DFT results

Within hybrid DFT (HSE06), cubic Cs2LiBiF6 [Fm-3m, #225] is found to have a theoretical smallest direct band-gap energy Eg,dir of 6.87 eV.